DFT results

| Formula | Case | Method | Remark | ETS − EIS, with the adsorbed reactant as initial state [eV] |
|---|---|---|---|---|
| transfer of the trimethylenemethane ligand from adsorbed Ru(tmm)(CO)₂ to the Ru(10-11) surface to leave adsorbed Ru(CO)₂ | tmm: trimethylenemethane | RPBE//rev-vdW-DF2 | - | 0.41 |
| reaction cyclo[C(CCH)CHCHCHCHCH]* → cyclo[C(CCH)CCHCHCHCH]* + H* on Mo(110) precovered with 10.7 O per nm² | 1.12 nm² of surface per periodic cell | optB88-vdW//rev-vdW-DF2 | the same calculation in rev-vdW-DF2 missed its lab check on clean surfaces' barriers; the layer rearranges into a higher form than its reference, and a lower one may exist; the layer has a lower arrangement that the search missed | 1.47 |